Computed values

bare β-Si3N4(0001), C atom (in CH3; bonded to 3 H, and to Si of the surface) of reacted CH4 (split into CH3 (on Si) and H (on N)), coverage 0.67 per nm²
functional: PBEsol ΔSCF on r2SCAN+rVV10 geometries
remark: its lab check passed, but had no case like this; the surface is metastable, as it has a lower form; other products may be lower
C 1s binding energy (referenced to the vacuum level of the adsorbate-free surface, calibrated to one measured line): 289.17 eV

bare NiAl(110), surface Al atom (bonded to 6 Ni and 4 Al, and to F of the adsorbate; 0.1 Å above the adsorbate-free surface's top heavy atom) beside intact adsorbed SiMe3F, coverage 1.08 per nm²
functional: r2SCAN ΔSCF on r2SCAN+rVV10 geometries
remark: its lab check passed, but had no case like this; its calibration, in a metal, may not carry over
binding energy Eb of the aluminum 2p3/2 level with respect to the Fermi energy after calibration to one experimental line: 72.85 eV

individual W adatom on the (2×1) reconstruction of Ge(100) with all dimer atoms singly H-terminated, adsorbate–surface reactions permitted
functional: PBEsol
remark: the same calculation in r2SCAN+rVV10 missed its lab check; it reacts with the surface, and a lower structure may well be missing
energy released on adsorbing a free atom from vacuum (positive if exothermic): 5.63 eV

180° domain boundary on (213̄0) in wurtzite LiI, IDB* structure, kink-kink separation 2.5 cells, kink-mediated wall motion using the existing kinks, ε_biax = -3% (⊥ polar axis)
functional: r2SCAN+rVV10
remark: this method missed its lab check
expansion normal to the domain wall: 7 pm

ion-pair production in the gas phase (e + SiCl₂(OH)₂ → SiCl(OH)₂⁺ + Cl⁻ + e)
functional: B2GP-PLYP-D3(BJ)//ωB97X-D3(BJ)
remark: not checked against measurements
0 K thermochemical threshold energy: 8.45 eV

the gas-phase reaction HfCl4 + Si(NH2)4 → Hf(NHSi(NH2)3)Cl3 + HCl, second reactant: a molecular model of an amino group; surface modeled: silicon nitride
functional: ωB97M-V//ωB97X-D3(BJ)
remark: not checked against measurements; the pair has a much lower bound form, so the molecule may stay on the site instead; the new group bends back onto the metal, which a surface may not allow
enthalpy of reaction at 298 K: -8.8 kJ mol⁻¹
reaction Gibbs energy ΔrG at 100 °C and 1 bar: -3.7 kJ mol⁻¹
reaction Gibbs energy ΔrG at 200 °C and 1 bar: -1.7 kJ mol⁻¹
reaction Gibbs energy ΔrG at 300 °C and 1 bar: 0.3 kJ mol⁻¹
reaction Gibbs energy ΔrG at 400 °C and 1 bar: 2.4 kJ mol⁻¹

bare Ru(0001) slab, reaction HfCp(NMe2)3 → C11H22HfN3* + H* (by C-H scission; HfCp(NMe2)3 = (cyclopentadienyl)tris(dimethylamido)hafnium) at a full inhibitor layer of trimethylamine (bound by NMe3 → C3H8N* + ½ H2; 3.2 per nm²), in-plane cell area 1.57 nm²
functional: optB88-vdW//r2SCAN+rVV10
remark: not checked against measurements; an unconfirmed saddle; the inhibitors move aside, over an unknown barrier
ETS relative to the separated reactants: 0.51 eV
ETS − EIS, with the adsorbed state as initial state (IS): 1.50 eV
shift of the transition-state energy by the inhibitor, inhibited less uninhibited surface, each at its best site: 2.69 eV

the reaction acac* → CH3C(CH)O* + CH3CO* on Ir(211), acac: acetylacetonate
functional: RPBE//rev-vdW-DF2
remark: not checked against measurements
reaction energy for separately adsorbed reactants and products: -0.72 eV

amorphous InGaZnO4 of low density (5.24 g/cm³), O atom (bonded to 1 In, 1 Ga and 1 Zn at 1.87 to 2.07 Å), defect-free, quenched sample 1
functional: r2SCAN with semicore states
remark: such values missed their lab check; a learned potential made the glass; the sign means little, as η is near 1
oxygen-17 quadrupolar coupling C_Q: -4.39 MHz

gas-phase F-loss channel [AlF₂]⁺ → [AlF]⁺ + F
functional: ωB97M-V//ωB97X-D3(BJ)
remark: not checked against measurements
E_diss at 0 K: 5.49 eV

the gas-phase insertion GeCl4 + SiH2 → GeCl3SiH2Cl
functional: ωB97M-V//ωB97X-D3(BJ)
enthalpy of reaction at 298 K: -267.9 kJ mol⁻¹
reaction Gibbs energy ΔrG at 100 °C and 1 bar: -217.2 kJ mol⁻¹
reaction Gibbs energy ΔrG at 200 °C and 1 bar: -202.6 kJ mol⁻¹
reaction Gibbs energy ΔrG at 300 °C and 1 bar: -187.9 kJ mol⁻¹
reaction Gibbs energy ΔrG at 400 °C and 1 bar: -173.3 kJ mol⁻¹

SiBr₂ adsorbate on the silicon-terminated (111) face of C54-structured TiSi₂ already covered by 17.6 additional silicon atoms per square nanometer, slab cell with a surface area of 1.36 nm²
functional: optB88-vdW//rev-vdW-DF2
remark: the same calculation in rev-vdW-DF2 missed its lab check on clean surfaces; the surface itself rearranges; the layer rearranges into a lower form than its reference; the layer has a lower arrangement that the search missed; the search may have missed a lower arrangement of the layer
adsorption energy (negative values indicate binding): -3.17 eV

MoP₂ (space group Cmc2₁, no. 36), crystal structure from r2SCAN, cell edges a, c, b in order of increasing length
functional: LAK
ρ₀λ product along a (constant mean free path approximation): 47.2 ×10⁻¹⁶ Ω m²
ρλ along the b axis at constant λ: 97.5 ×10⁻¹⁶ Ω m²
(ρ₀λ)_c, constant mean free path: 36.1 ×10⁻¹⁶ Ω m²
ρλ product (constant mean free path, from the direction-averaged conductivity): 50.7 ×10⁻¹⁶ Ω m²

loss of one Cl atom from adsorbed AlClI to the surface, forming AlI* and Cl*, on Al-terminated Al₃Ta(110)
functional: harmonic transition-state theory on rev-vdW-DF2
remark: this method missed its lab check on barriers; the surface itself rearranges
log10 of the reverse reaction rate per site in s⁻¹ at unit coverages and 300 °C: 12.3

gas-phase reaction Mo(N(CH3)2)4 → MoH(N(CH3)2)3 + CH3NCH2
functional: optB88-vdW//PBE0-D3(BJ)
remark: not checked against measurements; a ground state's spin is unsure
reaction enthalpy at 298 K: 188.4 kJ mol⁻¹

pair of neutral Na and La atoms in vacuum, putative electronic ground state
functional: scalar-relativistic r2SCAN
energy spacing of the two most stable electronic configurations identified at an interatomic distance of 0.2 Å: 0.31 eV
energy spacing of the two most stable electronic configurations identified at an interatomic distance of 0.25 Å: 0.28 eV
energy spacing of the two most stable electronic configurations identified at an interatomic distance of 0.3 Å: 0.14 eV
energy spacing of the two most stable electronic configurations identified at an interatomic distance of 0.35 Å: 0.45 eV
energy spacing of the two most stable electronic configurations identified at an interatomic distance of 0.4 Å: 0.38 eV
energy spacing of the two most stable electronic configurations identified at an interatomic distance of 0.45 Å: 0.55 eV